| Crystal | Space group | Method | Elastic shear modulus [GPa] | Young's modulus [GPa] |
|---|---|---|---|---|
| SrTiSi3O9 | P-6c2, #188 | DFT (r2SCAN) | 61 | 156 |
| KIn5S8 | C2/m, #12 | DFT (r2SCAN) | 19 | 49 |
| ScAg2In | Fm-3m | DFT (r2SCAN) | 29 | 78 |
| Mg3MoO6 | R-3, #148 | r2SCAN+U | 72 | 185 |
| ZnScCrS4 | Imma, #74 | DFT (r2SCAN) | 40 | 103 |
| YRu2RhB2 | Cmmm, #65 | DFT (r2SCAN) | 118 | 302 |
| BaYCuTe3 | Cmcm, #63 | DFT (r2SCAN) | 18 | 48 |
| Ti2Ni3Zn | P6_3/mmc, #194 | DFT (r2SCAN) | 71 | 187 |
| HfZrAs | Pnnm | DFT (r2SCAN) | 74 | 189 |
| Y4TeS2 | Cmcm | r2SCAN+rVV10 | 22 | 62 |
| PdZn15Sn16Sb16P16 | P1, #1 | r2SCAN+rVV10 | 31 | 79 |
| In9As8N | P1, #1 | DFT (r2SCAN) | 30 | 77 |
| Ba8Rh7SbF40 | P-1 | DFT (r2SCAN) | 26 | 68 |
| CsCl-type LiMg | - | DFT (r2SCAN) | 18 | 44 |
| YIrGe2 | Immm, #71 | DFT (r2SCAN) | 61 | 158 |
| HgTaTe2 | R-3m | r2SCAN+rVV10 | 16 | 41 |
| LaCuGa3 | I4mm | DFT (r2SCAN) | 50 | 127 |
| Y2Zr2N3 | R-3m | DFT (r2SCAN) | 52 | 140 |
| Ba2WO3F4 | Cc, #9 | r2SCAN+rVV10 | 32 | 84 |
| I-Cu2MoS4 | I-42m, #121 | r2SCAN+D4 | 21 | 51 |
| La2RhSi | Amm2 | DFT (r2SCAN) | 14 | 38 |
| Ta5Si3N | P6_3/mcm, #193 | DFT (r2SCAN) | 133 | 337 |
| Zr4C3O | Cmmm | DFT (r2SCAN) | 164 | 396 |
| ZrAsSe | P4/nmm, #129 | DFT (r2SCAN) | 44 | 116 |
| KMo3Te3 | P6_3/m, #176 | DFT (r2SCAN) | 19 | 46 |
| Fe3Pt4Ag | P4/mmm, #123 | DFT (r2SCAN) | 68 | 183 |
| Ba4MnTiO8 | Cmmm, #65 | r2SCAN+U | 57 | 147 |
| Sc4TiN5 | I4/mmm, #139 | DFT (r2SCAN) | 177 | 422 |
| Ba2SeO5 | I4mm, #107 | r2SCAN+rVV10 | 19 | 51 |
| Li4Mn3Fe3Nb2O16 | P1, #1 | DFT (r2SCAN) | 64 | 167 |
| Hf3AlC2 MAX phase | P6_3/mmc, #194 | DFT (r2SCAN) | 131 | 311 |
| AuCu3-type PrSn3 | - | DFT-LDA | 25 | 67 |